DFT results

* HfAg2MgSe4 in I-4, no. 82: BEEF-vdW lowest optical phonon at the zone centre (negative if imaginary) 24.98 cm⁻¹
* ZnLi2GeS2Se2 in Fmm2, no. 42: SevenNet-l3i5 (machine-learned potential) lowest optical phonon at the zone centre (negative if imaginary) 72.22 cm⁻¹
* AlGeS3 in P-31m, no. 162: rev-vdW-DF2 lowest optical phonon at the zone centre (negative if imaginary) 101.9 cm⁻¹
* TlLiO in Pmmn, no. 59: DFT (PBEsol) lowest optical phonon at the zone centre (negative if imaginary) 17.32 cm⁻¹